Calculated properties

Q: What does PBEsol give for the (11-20) surface of RbNaHg2Br6 in R-3 (14.2 Å film) (remark: doubtful: the cells may differ in a second way, such as a distortion that only some of them made, so their differences needn't come from the stated change)?
A: The surface energy is 0.08 J/m².

Task: estimate the PBEsol result for the (1 0 0) intermetallic CoGa$_{2}$ surface in I4/mmm (4.0 Å thick film).
Answer: surface energy 1.40 J/m²